{"formula": "monoclinic Zn2MoO4", "sg": "C2/c", "case": "+2.4% [010] uniaxial strain, lateral dimensions fixed", "xc": "r2SCAN meta-GGA", "remark": "doubtful", "electron effective mass [m_e]": 0.60}
{"formula": "trigonal AlAsSiS", "sg": "P3m1", "xc": "optB88-vdW", "electron effective mass [m_e]": 0.57}
{"formula": "tetragonal Li2RaTiSe4", "sg": "I-42m", "xc": "GGA-PBEsol", "electron effective mass [m_e]": 2.31}
{"formula": "monoclinic Ga4Al2P3As3", "sg": "Pm", "case": "under uniaxial strain of +2.4% in the [100] direction", "xc": "GGA-PBEsol", "remark": "doubtful", "electron effective mass [m_e]": 0.19}
{"formula": "orthorhombic BaYLiTe3", "sg": "Cmcm", "xc": "GGA-PBEsol", "electron effective mass [m_e]": 0.41}
{"formula": "trigonal Pb2Zn3SnS6", "sg": "P3m1", "xc": "r2SCAN meta-GGA", "remark": "doubtful: it relaxed to a cell whose proportions differ from the given one's by over 8%", "electron effective mass [m_e]": 0.23}
{"formula": "CS2", "sg": "P42/mnm", "xc": "HSE06 hybrid DFT", "remark": "doubtful", "electron effective mass [m_e]": 1.05}
{"formula": "C8H8BrNO2", "sg": "P21", "case": "+2.25% shear strain between [100] and [010]", "xc": "r2SCAN+D3(BJ)", "remark": "doubtful", "electron effective mass [m_e]": 4.33}
{"formula": "Cs4RbCuSb2", "sg": "R-3m", "case": "-1% uniaxial strain along [1-100]", "xc": "GLLB-SC", "electron effective mass [m_e]": 0.26}
{"formula": "tetragonal Cd2Zn3Te5", "sg": "I-4m2", "xc": "GGA-PBEsol", "electron effective mass [m_e]": 0.07}
{"formula": "orthorhombic C2Cl2FNS", "sg": "P212121", "case": "(001) plane strained biaxially by +3.6%, remaining dimensions unchanged", "xc": "HSEsol", "electron effective mass [m_e]": 2.98}
{"formula": "Bi2InS4I", "sg": "C2/m", "case": "+1.5% biaxial strain in the (001) plane", "xc": "GGA-PBEsol", "electron effective mass [m_e]": 0.35}
{"formula": "trigonal KMgBiCl6", "sg": "P312", "case": "at p = 3 GPa", "xc": "GGA-PBEsol", "remark": "doubtful", "electron effective mass [m_e]": 1.09}
{"formula": "chalcopyrite copper aluminum disulfide", "sg": "I-42d", "case": "applied [100]–[001] shear of +4.5%", "xc": "PBEsol+D3(BJ)", "electron effective mass [m_e]": 0.42, "experiment": "unstrained CuAlS2 (I-42d): electron mass = 0.12 m_e (single crystal, exciton reflectivity analysis)"}
{"formula": "YF3", "sg": "Pmmn", "xc": "HLE17", "electron effective mass [m_e]": 4.22}
{"formula": "triclinic C18H4Br4N4S4", "sg": "P-1", "case": "at p = 2 GPa", "xc": "r2SCAN+D3(BJ)", "remark": "doubtful: the cell isn't fully relaxed", "electron effective mass [m_e]": 0.90}